[revPBE] C2Si3 (Cm), -3.6% strain along [100], no Poisson relaxation: density of states within about 0.2 eV of the Fermi level = 0.109 states/eV per atom
[WC] Zn2Mn2SeTe3 (P3m1): density of states within about 0.2 eV of the Fermi level = 0.324 states/eV per atom, spin polarisation near the Fermi level = -7.40 %, largest spin moment on one atom = 4.449 μB
[DFT (PBE)] CoPd2NiGe4 (Pm): density of states within about 0.2 eV of the Fermi level = 0.366 states/eV per atom
[WC] HfMoN (P3m1): density of states within about 0.2 eV of the Fermi level = 0.303 states/eV per atom, mean Fermi velocity = 5.831 10⁵ m/s
[revPBE+D3(BJ)] Li3SeS2 (P4/mmm), at 15 GPa: density of states within about 0.2 eV of the Fermi level = 0.244 states/eV per atom
[AM05] B2 cobalt monoaluminide (Pm-3m): density of states within about 0.2 eV of the Fermi level = 0.421 states/eV per atom, mean Fermi velocity = 3.271 10⁵ m/s
[DFT (PBE)] Mn3Cu3SbP2 (P-6) (remark: not the ground state): density of states within about 0.2 eV of the Fermi level = 0.598 states/eV per atom, spin polarisation near the Fermi level = -16.51 %, largest spin moment on one atom = 2.771 μB
[DFT-LDA] ScB3N4 (P-6m2), constrained to the AlB3N4 lattice (remark: doubtful): density of states within about 0.2 eV of the Fermi level = 0.197 states/eV per atom